Simulation summary

Calculations on a neutral C_S center in V4ZnC2S (P-6m2) (32-atom simulation cell) with DFT-HSE06 yield a density of states within about 0.4 eV of the Fermi energy of 0.380 states/eV per atom.

With DFT (LDA), we obtain for Ti4SnN2O (Amm2) a density of states within about 0.4 eV of the Fermi energy of 0.524 states/eV per atom.

With DFT-r2SCAN, we obtain for a neutral V_Ge center (9-fold site) in Y2Sc4Ge3O2 (I4/mmm) (33-atom simulation cell) a density of states within about 0.4 eV of the Fermi energy of 0.557 states/eV per atom.

With DFT-PBEsol, we obtain for Mg4Hf4Cu3AgZn4 (P-43m) (remark: doubtful) a density of states within about 0.4 eV of the Fermi energy of 0.371 states/eV per atom.

With SOGGA, we obtain for a neutral V_Ir center in IrRhNiAl3 (P3m1) (36-atom simulation cell) a density of states within about 0.4 eV of the Fermi energy of 0.449 states/eV per atom.

With optPBE-vdW, we obtain for AlB2 (P6/mmm) a density of states within about 0.4 eV of the Fermi energy of 0.128 states/eV per atom.

Calculations on MoPt3 (P4/mmm) with DFT-r2SCAN yield a density of states within about 0.4 eV of the Fermi energy of 0.782 states/eV per atom.

With DFT-HSE06, we obtain for a neutral V_Al center (site 2 of 6) in TaNb3Al12 (P2/m) (32-atom simulation cell) a density of states within about 0.4 eV of the Fermi energy of 0.300 states/eV per atom.

With DFT-PBEsol, we obtain for TiNi3 (P63/mmc) a density of states within about 0.4 eV of the Fermi energy of 0.416 states/eV per atom and a mixing enthalpy (reference states: Ti and Ni, both in space group P63/mmc) of -519.7 meV per atom.

Calculations on P substituting for C in Y5C (R-3m) (1 in 4) with DFT-r2SCAN yield a density of states within about 0.4 eV of the Fermi energy of 1.215 states/eV per atom.

Calculations on a neutral V_Cu center in Nb2CuSn (P4/mmm) (32-atom simulation cell) with r²SCAN+SOC yield a density of states within about 0.4 eV of the Fermi energy of 0.503 states/eV per atom.

With DFT-HSE06, we obtain for a neutral Ir_Cu center in IrCu2Al3 (P4/mmm) (24-atom simulation cell) a density of states within about 0.4 eV of the Fermi energy of 0.215 states/eV per atom.

With BEEF-vdW, we obtain for alpha-Ti (P63/mmc) a density of states within about 0.4 eV of the Fermi energy of 1.360 states/eV per atom.

Calculations on TaNb2WTe8 (Imm2) with r²SCAN+rVV10 yield a density of states within about 0.4 eV of the Fermi energy of 0.599 states/eV per atom.

Calculations on SnGe11 (C222) with r²SCAN+SOC yield a density of states within about 0.4 eV of the Fermi energy of 0.027 states/eV per atom.

Calculations on a Gd_Hf center in HfSi2 (C2/c) (on 1 of 10 sublattice sites) with mBEEF yield a density of states within about 0.4 eV of the Fermi energy of 0.206 states/eV per atom, an electron spin polarization in an energy window around E_F of -2.18 %, a total magnetic moment per cell of 7.041 Bohr magnetons and a highest spin magnetic moment among all atomic sites of 6.903 Bohr magnetons.